Computed values

- WVS4 in P-6m2, neutral H interstitial, 24-atom cell, from the pure elements: DFT-PBE (remark: doubtful: it includes the strain energy of another functional's geometry) energy of formation 0.12 eV
- ordered Al$_{0.25}$In$_{0.75}$P in #215, neutral indium-on-phosphorus antisite (In$_\text{P}$), 32-atom cell, μ$_i$ = μ$_i$(pure element): PBE+D3(BJ) (remark: doubtful: it includes the strain energy of another functional's geometry) energy of formation 2.99 eV
- ordered Mg$_{0.5}$Cd$_{0.5}$S in #166, neutral magnesium-on-cadmium antisite (Mg$_\text{Cd}$), 28-atom cell, μ$_i$ = μ$_i$(pure element): DFT (r2SCAN) energy of formation -1.92 eV
- Sc$_2$InAl$_3$N$_6$ in #8, neutral indium-on-aluminum antisite (In$_\text{Al}$) (site 2 of 3), 36-atom cell, μ$_i$ = μ$_i$(pure element): LAK (remark: doubtful: it includes the strain energy of another functional's geometry) energy of formation 3.44 eV
- ScGa$_2$Al$_3$N$_6$ in #8, neutral missing gallium atom (V$_\text{Ga}$) (site 1 of 2), 36-atom cell, μ$_i$ = μ$_i$(pure element): DFT-PBEsol energy of formation 7.60 eV
- ThHf$_2$O$_6$ in #162, neutral lithium interstitial (Li$_\text{i}$), 27-atom cell, μ$_i$ = μ$_i$(pure element): DFT (r2SCAN) energy of formation 0.91 eV
- Ge$_3$As$_4$ in #159, neutral missing germanium atom (V$_\text{Ge}$) (site 2 of 2), in the germanium-rich limit, using a cell of 28 atoms: MACE-MPA-0 (machine-learned potential) energy of formation 0.62 eV
- Hf$_2$ZrCN$_2$ in #139, neutral missing carbon atom (V$_\text{C}$), 30-atom cell, μ$_i$ = μ$_i$(pure element): DFT-PBE energy of formation 1.69 eV
- Li3TaO4 in Pmn21, neutral Ta interstitial, 32-atom cell, from the pure elements: DFT-PBEsol energy of formation 5.66 eV
- ordered Hf$_{0.75}$Zr$_{0.25}$C in #166, neutral missing hafnium atom (V$_\text{Hf}$) (site 1 of 2), 32-atom cell, μ$_i$ = μ$_i$(pure element): DFT-PBE energy of formation 9.49 eV
- ordered W$_{0.5}$Mo$_{0.5}$Se$_2$ in #164, neutral selenium-on-tungsten antisite (Se$_\text{W}$), 36-atom cell, μ$_i$ = μ$_i$(pure element): optB88-vdW (remark: doubtful: it includes the strain energy of another functional's geometry) energy of formation 5.04 eV
- Fe$_3$CoPtNi in #156, neutral missing nickel atom (V$_\text{Ni}$), 36-atom cell, μ$_i$ = μ$_i$(pure element): DFT (LDA) energy of formation 1.36 eV
- ordered NbS$_{0.5}$Se$_{1.5}$ in #156, neutral missing selenium atom (V$_\text{Se}$) (site 1 of 3), 24-atom cell, μ$_i$ = μ$_i$(pure element): MACE-MPA-0 (machine-learned potential) (remark: doubtful: it includes the strain energy of another functional's geometry) energy of formation 2.67 eV
- 2H-MoTe2 in P63/mmc, neutral Mo-on-Te antisite, under +2% of biaxial strain in the (0001) plane, 24-atom cell, Te-rich: rev-vdW-DF2 energy of formation 4.96 eV
- ordered Mg$_{0.5}$Zn$_{0.5}$O in #166, neutral lithium interstitial (Li$_\text{i}$), biaxially strained by +2.4% in the (0001) plane ({111} in cubic notation), cell of 28 atoms, elemental reference states: DFT-PBEsol energy of formation 2.28 eV
- Ti$_3$MoAl$_2$N$_2$ in #156, neutral missing molybdenum atom (V$_\text{Mo}$), 32-atom cell, μ$_i$ = μ$_i$(pure element): PET-OMat-S (machine-learned potential) energy of formation 1.69 eV
- ordered W$_{0.75}$Mo$_{0.25}$Te$_2$ in #25, neutral missing tungsten atom (V$_\text{W}$) (site 1 of 3), 24-atom cell, μ$_i$ = μ$_i$(pure element): DFT-PBE (remark: doubtful: it includes the strain energy of another functional's geometry) energy of formation 2.12 eV
- ZnGeN$_2$ (zinc germanium nitride) in #166, neutral missing nitrogen atom (V$_\text{N}$), 28-atom cell, μ$_i$ = μ$_i$(pure element): PBEsol+D3 (remark: doubtful: it includes the strain energy of another functional's geometry) energy of formation 2.25 eV
- NbWMo$_2$S$_8$ in #156, neutral missing sulfur atom (V$_\text{S}$) (site 6 of 8), 36-atom cell, μ$_i$ = μ$_i$(pure element): PBE+D3(BJ) energy of formation 3.37 eV
- Sc2AlN3 in Immm, neutral N vacancy (site 2 of 2), 30-atom cell, from the pure elements: PET-OMat-S (machine-learned potential) energy of formation 3.51 eV
- ordered Ga$_{0.75}$Al$_{0.25}$P in #25, neutral phosphorus-on-gallium antisite (P$_\text{Ga}$) (site 2 of 2), 32-atom cell, μ$_i$ = μ$_i$(pure element): revPBE (remark: doubtful: it includes the strain energy of another functional's geometry) energy of formation 2.76 eV
- CuAl3 in C2/m, neutral Cu vacancy, 48-atom cell, Cu-rich: PET-MAD-S 1.6 (machine-learned potential) energy of formation 1.03 eV
- LaPd$_2$Sb$_2$ in #129, neutral missing antimony atom (V$_\text{Sb}$) (4-fold site), 30-atom cell, μ$_i$ = μ$_i$(pure element): DFT-PBEsol energy of formation 1.43 eV
- Li$_3$PS$_4$ (lithium thiophosphate) in #121, neutral missing lithium atom (V$_\text{Li}$) (site 2 of 2), 32-atom cell, μ$_i$ = μ$_i$(pure element): SevenNet-l3i5 (machine-learned potential) energy of formation 2.61 eV